Calculated properties

We ran PBE+D3 on MgZn2Cd2O5 (space group Cm) (remark: doubtful: it includes the strain energy of another functional's geometry) and found that its enthalpy of mixing ΔH_mix from the Cm end members MgZn4O5 and MgCd4O5 is 9.523 meV atom⁻¹.
We ran PBE+D3 on MgZn3CdO5 (space group Cm) (remark: doubtful: it includes the strain energy of another functional's geometry) and found that its enthalpy of mixing ΔH_mix from the Cm end members MgZn4O5 and MgCd4O5 is 7.309 meV atom⁻¹.